First-principles data

SrHo$_2$Al$_2$O$_7$ (strontium holmium aluminum oxide) [I4/mmm, tetragonal]
functional: HSE06
remark: 4f levels left out
calculated lowest direct bandgap: 6.08 eV

AlGeSe$_3$ [P-31m, trigonal]
functional: HSE06
calculated lowest direct bandgap: 2.52 eV

Sn$_2$Sb$_2$Te$_4$S [P-3m1, trigonal]
functional: HSE06+D3
calculated lowest direct bandgap: 0.16 eV
calculated fundamental gap including spin–orbit effects: 0.15 eV
density ρ: 6.54 g cm⁻³
E$_{hull}$ (compound itself excluded from the hull): 29 meV atom⁻¹

CaAs2S2F4 [I4/mmm]
functional: HSE06
calculated lowest direct bandgap: 1.85 eV